1. Cd4Mg3ZnTe8 [I-4m2], at 0.5 GPa: PBEsol harmonic mean of the directional hole effective masses 0.239 m₀
2. Mg₃SSeTe [P3m1], at 2 GPa: WC harmonic mean of the directional hole effective masses 0.453 m₀
3. WSSe, sheet: PBEsol harmonic mean of the directional hole effective masses 0.459 m₀
4. SnPbSSe [Pm]: LDA (remark: doubtful: the k-points may have missed a band edge, or a crossing of bands) harmonic mean of the directional hole effective masses 0.277 m₀
5. Al₃P₂As [C222₁]: PBEsol harmonic mean of the directional hole effective masses 0.307 m₀, ΔE relative to the I4̄m2 configuration -1.804 meV/atom
6. Ca2SrP2O8 [R-3m], +1.2% uniaxial strain along [0001]: PBEsol+D3(BJ) (remark: doubtful) harmonic mean of the directional hole effective masses 1.503 m₀
7. ordered Mg₀.₈₇₅Zn₀.₁₂₅O [Cmmm], -0.75% strain applied along the [100] axis: PBE (remark: doubtful) harmonic mean of the directional hole effective masses 1.797 m₀
8. pyrite-type HAlO₂, +2.4% strain along [001], no Poisson relaxation: r2SCAN harmonic mean of the directional hole effective masses 1.130 m₀, strain energy Es 5.305 meV/atom, uniaxial stress (tension positive) 10.13 GPa
9. cubic BaTiO₃, [001], [110] shear strain component = +5.4%: r2SCAN harmonic mean of the directional hole effective masses 0.602 m₀, strain energy Es 15.36 meV/atom, shearing stress (τ) 7.136 GPa
10. RbKNb2O6 [P4/mmm], +1.6% uniaxial strain along [001], other dimensions held: TPSS (remark: doubtful) harmonic mean of the directional hole effective masses 1.461 m₀
11. Mg2Ge2N3Cl3 [R3]: AM05 harmonic mean of the directional hole effective masses 1.365 m₀
12. h-BN [P63/mmc]: r2SCAN+rVV10 (remark: doubtful) harmonic mean of the directional hole effective masses 1.006 m₀
13. Si [C2/m], +3.6% strain applied along the [100] axis: PBE harmonic mean of the directional hole effective masses 0.248 m₀, strain energy Es 10.07 meV/atom, uniaxial stress (tension positive) 4.260 GPa [measured: unstrained Si (Fd-3m): hole mass = 0.54 m_e]
14. BaNCOCl [P2₁/m]: mBJ (remark: doubtful) harmonic mean of the directional hole effective masses 6.668 m₀
15. WTe2, sheet, -3% uniaxial strain along a shortest lattice vector: WC (remark: doubtful) harmonic mean of the directional hole effective masses 0.428 m₀
16. YSc2InN4 [Pmm2], +2% biaxial strain in the (001) plane: PBEsol harmonic mean of the directional hole effective masses 0.359 m₀, strain energy Es 11.83 meV/atom, half-trace of the in-plane stress tensor (compression negative) 7.708 GPa